Calculated properties

V3SiC2 (space group P63/mmc), dilute N solute by DFT-r2SCAN => enthalpy of solution of N substituting for C -1.26 eV, E<sub>sol</sub>(N_C) at the solubility limit 0.77 eV, change in supercell volume on replacing one carbon atom with nitrogen 2.4 Å^3